(010) triclinic SnHgS2 surface (P-1, No. 2), 10.4 Å film
functional: HSEsol
calculated electronic band gap: 0.00 eV

(11-20) hexagonal Ti4C2AsP surface (P-6m2, No. 187), 6.3 Å film
functional: HSE06 hybrid DFT
calculated electronic band gap: 0.00 eV

trigonal Pt2AuZn7 (P3m1, No. 156)
functional: HSE06 hybrid DFT
calculated electronic band gap: 0.00 eV

(100) tetragonal Mg4Zr5 surface (I4/mmm, No. 139), 14.1 Å film
functional: HSE06 hybrid DFT
calculated electronic band gap: 0.00 eV

(110) cubic NbRuNiAl surface (F-43m, No. 216), 10.7 Å film
functional: HSE06 hybrid DFT
calculated electronic band gap: 0.00 eV

monoclinic SnGeO4 (C2/m, No. 12)
functional: HSE12
calculated electronic band gap: 4.61 eV

PdAu2Sn6 (C2/m), (100) surface, 10.1 Å film
functional: HSE06 hybrid DFT
calculated electronic band gap: 0.00 eV

(10-10) hexagonal ScRuIn surface (P-62m, No. 189), 10.9 Å film
functional: PBEsol+DMFT
calculated electronic band gap: 0.00 eV